Simulation summary

LDA run on La₂NiCu₃ (Pmm2) finished: density of states within about 0.2 eV of the Fermi level = 0.675 states/eV per atom